Calculated properties

perovskite-type SrTiO3 in which calcium replaces 4 of the strontium atoms in 8 formula units, one SQS realization, (111) film biaxially strained by +2%, symmetry P1 by DFT (PBEsol) (remark: not checked against measurements; the perovskite cell's tilts and polarity may come from its cation order) → strain energy relative to the stress-free cell 50.1 meV per formula unit
perovskite GdScO3, (110) film at 0% biaxial strain, space group P-1 by DFT (LDA) (remark: not checked against measurements) → strain energy relative to the stress-free cell 24.6 meV per formula unit, mean in-plane stress (positive if tensile) -0.6 GPa
Ba4Hf3O10 (Ruddlesden-Popper), (001) film, ε_∥ = +2% (biaxial), Cmce by DFT (PBEsol) (remark: not checked against measurements; functionals give different space groups) → strain energy relative to the stress-free cell 197.5 meV per formula unit, mean in-plane stress (positive if tensile) 5.8 GPa
perovskite-type SrTiO3 in which barium replaces 4 of the strontium atoms in 8 formula units, one quasi-random cell, (111) film at -2% biaxial strain, space group Cc by DFT (PBEsol) (remark: not checked against measurements; for one orientation of the dopants) → strain energy relative to the stress-free cell 51.7 meV per formula unit, mean in-plane stress (positive if tensile) -7.3 GPa
perovskite-type NaTaO3, (001) thin film, biaxial ε = +2%, SG Amm2 by DFT (LDA) (remark: not checked against measurements; its symmetry isn't settled) → strain energy relative to the stress-free cell 44.6 meV per formula unit, mean in-plane stress (positive if tensile) 5.7 GPa
Ba4Zr3O10 (Ruddlesden-Popper), (001) film, ε_∥ = 0% (biaxial), Cmce by DFT (PBEsol) (remark: not checked against measurements; its symmetry isn't settled) → strain energy relative to the stress-free cell 0.2 meV per formula unit, mean in-plane stress (positive if tensile) 0.0 GPa